When the $\mathrm{Si_{Hf}}$–$\mathrm{La_{Hf}}$ center in monoclinic hafnium oxide in P2$_{1}$/c (charge 0, spin 1/2, about C1 symmetry, nucleus: Hf with 7 O at 2.01 to 2.27 Å, 2.14 Å from the atom with the most spin) is calculated with r²SCAN on HSE06 geometries (remark: a lower, rearranged state exists; the isotropic part lacks core polarization), the ¹⁷⁷Hf isotropic hyperfine parameter a$_{iso}$ is -18.2 MHz and the axial part (A∥ − A$_{iso}$)/2 of the ¹⁷⁷Hf hyperfine tensor is 0.74 MHz.